1. β-Si3N4 (0001) facet functionalized with NH2 at 6.0/nm² and NH at 6.0/nm², surface N atom (bonded to 2 H and Si, and to Hf of the adsorbate; 0.1 Å above the adsorbate-free surface's top heavy atom) beside the adsorbed product of the step Hf-N-H* + AlMe3 → Hf-N-AlMe2* + CH4 (earlier: HfCl4 binds at N-H and loses Cl as HCl, then NH3 replaces the grafted group's Cl with NH2, releasing HCl (three times)), coverage 0.67 × 10¹⁴ cm⁻²: r2SCAN+rVV10 (remark: the product may have lower forms) bond length N-H 1.02 Å, bond length N-Si 1.78 Å, bond length N-Hf (to the adsorbate) 2.45 Å